DFT results

r2SCAN+rVV10 predicts that RbNaHfCl6 in P-31c, No. 163 has a V/N of 30.9 Å³ per atom.

r2SCAN meta-GGA gives Ba2SrNbO6 in C2/m, No. 12 a V/N of 16.4 Å³ per atom.

r2SCAN meta-GGA predicts that Sr2TmBiO6 in R-3, No. 148 has a V/N of 14.6 Å³ per atom.

r2SCAN+rVV10 gives Zn2InSb2 in I4/mmm, No. 139 a V/N of 24.5 Å³ per atom.